Simulation summary

When the band of the Si-Cl stretch of Cl bonded to Si (one mode per cell) at the reacting site after the step O-SiMe3* + SiH2Cl2 → O-SiH2Cl* + SiMe3Cl (earlier: SiMe3(NMe2) binds at O-H and loses NMe2 as HNMe2) on α-cristobalite SiO2(101) with a single-silanol density of 4.9 nm⁻² (in-plane cell area of 1.6 nm²) is calculated with GGA-PBEsol (remark: the product may have lower forms), the mean length of the bonds involved in the stretch is 2.068 Å.

We ran rev-vdW-DF2 on the band of the O-H stretch of OH bonded to two Al (the higher in wavenumber of 2 such; 3 modes per cell) at the reacting site before the step O-H* + SiPh(OMe)3 → O-SiPh(OMe)2* + MeOH on hydroxylated α-Al2O3(0001), with 15.3 bridging OH per nm² (1.4 nm² cell) and found that its mean length of the bonds involved in the stretch is 0.968 Å.

When the band of the C-C stretch of CH bonded to two C and Hf (mixed with the bend of CH bonded to two C and Hf; the higher in wavenumber of 2 such; 4 modes per cell) at the reacting site after the step O-H* + HfCp2Cl2 → O-Hf(C5H5)2Cl* + HCl on hydroxylated monoclinic HfO2(-111) with terminal and bridging OH densities of 2.3 and 2.3 nm⁻² respectively (in-plane cell area of 1.3 nm²) is calculated with GGA-PBEsol (remark: the product may have lower forms), the mean length of the bonds involved in the stretch is 1.418 Å.